Computed values

Zr2B2N (P-6m2) by r²SCAN → mean atomic volume 11 Å³/atom
Ge4SbAs7 (Pmc21) by r²SCAN+rVV10 → mean atomic volume 25 Å³/atom